With r2SCAN meta-GGA, we obtain for LaPd2Al2 [P4/nmm] an a-axis resistivity at 300 K of 42 uOhm cm and a resistivity ρ_c at T = 300 K of 120 uOhm cm.

With r2SCAN meta-GGA, we obtain for SmRhGe (samarium rhodium germanide) [Pnma] an a-axis resistivity at 300 K of 92 uOhm cm, a b-axis resistivity at 300 K of 57 uOhm cm and a resistivity ρ_c at T = 300 K of 82 uOhm cm.